Simulation summary

Task: estimate the ωB97M-V/SMD//B3LYP-D4 result for the reaction of H3O⁺(aq) with the CdSe model cluster Cd(OH)(H2O)2-SeH that hydrolyzes the Cd–Se bond (3 further explicit waters, etchant at 1 mol/L, hydrolysis) (remark: this method missed its lab check; a structure keeps a stray imaginary mode; the metal has fewer neighbors than in many solids, so may react far more easily than its film; the metal may hold too few waters; ωB97M-V's barriers on metals are below measured ones).
Answer: gas-phase electronic part of the Gibbs energy barrier at 25 °C 92.3 kJ/mol, continuum solvation part of the Gibbs energy barrier at 25 °C -40.7 kJ/mol, zero-point part of the Gibbs energy barrier at 25 °C -3.7 kJ/mol, thermal enthalpy part of the Gibbs energy barrier at 25 °C -1.3 kJ/mol and entropic (-TΔS) part of the Gibbs energy barrier at 25 °C 2.2 kJ/mol